intermediate in the gas-phase ligand metathesis SnCl<sub>2</sub> + Ga(CH<sub>3</sub>)<sub>3</sub> → Sn(CH<sub>3</sub>)Cl + Ga(CH<sub>3</sub>)<sub>2</sub>Cl, singlet, with both the reactant and the product bonds
functional: ωB97X-D3(BJ)
gallium–chlorine distance for the bond that the reaction forms: 2.44 Å
gallium-chlorine bond order from Mayer analysis for the bond that the reaction forms: 0.42